{"compound": "reaction Ru(EtCp)(dmpd)* + H* → Ru(dmpd)* + EtCpH* on Ru(0001) precovered with 5.0 H per nm²", "system": "1.59 nm² cell, EtCpH: 1-ethylcyclopentadiene, dmpd: 2,4-dimethylpentadienyl", "method": "RPBE//rev-vdW-DF2", "remark": "the search may have missed a lower arrangement of the layer; the path may rise further; only an estimate, as no saddle converged", "activation barrier from the separately adsorbed reactants [eV]": 1.04}
{"compound": "reaction CHC* + O* → C2* + OH* on the Mo(321) surface", "method": "rev-vdW-DF2", "remark": "this method missed its lab check", "activation barrier from the separately adsorbed reactants [eV]": 1.53}